Simulation summary

the MoO2I2 + CH3OH → MoO2(CH3O)I + HI protolysis transition state in the gas phase (via the spin-singlet route) was studied in ωB97X-D3(BJ), where its forming H–I bond length equals 1.76 angstrom and its Mayer bond order of the developing hydrogen–iodine bond equals 0.70.
Within ωB97X-D3(BJ), the pre-reactive complex for HfI4 + Si(OH)(CH3)(OSiH3)2 → Hf(OSi(CH3)(OSiH3)2)I3 + HI (gas phase) (singlet; second reactant: a molecular model of a silanol beside a methyl; surface modeled: a low-k organosilicate) is found to have a H-I internuclear distance for the bond formed in going from reactants to products of 2.70 angstrom and a H–I Mayer BO (bond made in the reaction) of 0.06.
the HfI4 + HOSiH2OSiH2OH → Hf(OSiH2OSiH2OH)I3 + HI transition state (gas phase) (singlet path; second reactant: a molecular model of a pair of neighbouring silanols; surface modeled: silica) was studied in ωB97X-D3(BJ) (remark: another of the model's groups binds in the highest saddle, which may lie too low), where its forming H–I bond length equals 1.72 angstrom and its Mayer bond order of the developing hydrogen–iodine bond equals 0.74.
the TS of the silylation TiI4(g) + SiH4(g) → Ti(SiH3)I3(g) + HI(g) (via the spin-singlet route) was studied in ωB97X-D3(BJ), where its forming H–I bond length equals 1.65 angstrom and its Mayer bond order of the developing hydrogen–iodine bond equals 0.76.
Within ωB97X-D3(BJ), the TS of the silylation SiH3I(g) + SiH4(g) → Si2H6(g) + HI(g) (via the spin-singlet route) is found to have a forming H–I bond length of 2.13 angstrom and a Mayer bond order of the developing hydrogen–iodine bond of 0.28.
the pre-reactive complex for HfI4 + Si(OH)(OSiH3)3 → Hf(OSi(OSiH3)3)I3 + HI (gas phase) (singlet; second reactant: a molecular model of a lone silanol; surface modeled: silica) was studied in ωB97X-D3(BJ), where its H-I internuclear distance for the bond formed in going from reactants to products equals 2.91 angstrom and its H–I Mayer BO (bond made in the reaction) equals 0.00.
the transition state of the gas-phase protolysis TiI4 + N2H4 → Ti(NH2NH)I3 + HI (singlet path, step 2 of 2) was studied in ωB97X-D3(BJ), where its H-I internuclear distance for the bond formed in going from reactants to products equals 1.79 angstrom and its H–I Mayer BO (bond made in the reaction) equals 0.72.
Within ωB97X-D3(BJ), the prereaction complex for gas-phase formation of Nb(HCOO)I4 and HI from NbI5 and HCOOH by protonolysis (in the singlet electronic state) is found to have a H-I internuclear distance for the bond formed in going from reactants to products of 2.44 angstrom and a H–I Mayer BO (bond made in the reaction) of 0.14.
the transition state for HfI4 + Si(OOH)(OSiH3)3 → Hf(OOSi(OSiH3)3)I3 + HI in the gas phase (singlet path; second reactant: a molecular model of a hydroperoxide; surface modeled: silica) was studied in ωB97X-D3(BJ) (remark: another of the model's groups binds in the highest saddle, which may lie too low), where its forming H–I bond length equals 1.72 angstrom and its Mayer bond order of the developing hydrogen–iodine bond equals 0.74.
Within ωB97X-D3(BJ), the pre-reactive complex for the silylation reaction MoI4 + SiH4 → Mo(SiH3)I3 + HI in the gas phase (triplet state) is found to have a H-I internuclear distance for the bond formed in going from reactants to products of 3.48 angstrom and a H–I Mayer BO (bond made in the reaction) of 0.00.
the transition state of the gas-phase protolysis TaI5 + CH3OH → Ta(CH3O)I4 + HI (singlet path) was studied in ωB97X-D3(BJ), where its forming H–I bond length equals 1.74 angstrom and its Mayer bond order of the developing hydrogen–iodine bond equals 0.72.
Within ωB97X-D3(BJ), the transition state for HfI4 + Si(OH)(NH2)3 → Hf(OSi(NH2)3)I3 + HI in the gas phase (singlet path; second reactant: a molecular model of a silanol on nitride; surface modeled: silicon nitride) (remark: another of the model's groups binds in the highest saddle, which may lie too low) is found to have a forming H–I bond length of 1.70 angstrom and a Mayer bond order of the developing hydrogen–iodine bond of 0.77.
Within ωB97X-D3(BJ), the TS of the silylation TaI5(g) + SiH2Cl2(g) → Ta(SiHCl2)I4(g) + HI(g) (via the spin-singlet route) is found to have a forming H–I bond length of 1.71 angstrom and a Mayer bond order of the developing hydrogen–iodine bond of 0.66.
Within ωB97X-D3(BJ), the TS of the silylation SiH2I2(g) + SiH4(g) → SiH3SiH2I(g) + HI(g) (via the spin-singlet route) is found to have a forming H–I bond length of 2.12 angstrom and a Mayer bond order of the developing hydrogen–iodine bond of 0.26.
Within ωB97X-D3(BJ), MoO2F2 + HI → MoO(OH)F2I (addition, gas phase) is found to have an interatomic distance of the former H–I bond in the product of 3.21 angstrom, a H-I Mayer BO (cleaved bond, product) of 0.00, a Mo-I distance in the product (new bond) of 2.65 angstrom, a Mo–I Mayer bond order in the product (new bond) of 1.11, a H-O distance in the product (new bond) of 0.97 angstrom and a H–O Mayer bond order in the product (new bond) of 0.94.